DFT results

dehydrated a-SiO₂ surface carrying free OH groups (1.4 per nm²) alongside strained, exposed Si atoms, surface Si atom (bonded to 3 O, and to 2 O of the adsorbate; 1.4 Å below the adsorbate-free surface's top heavy atom) beside reacted acetylacetone (enol) (split into C5H7O2 (on Si) and H (on O)), θ = 0.69 nm⁻² by r2SCAN+rVV10 (remark: one small patch, and a learned potential made the glass; the surface is metastable, as it has a lower form; other products may be lower) -> smallest bond length d(Si–O) 1.64 Å, maximum bond distance r_max(Si–O) 1.70 Å, shortest Si–O_ads bond distance 1.74 Å, length of the longest silicon–oxygen bond to the adsorbed species 1.92 Å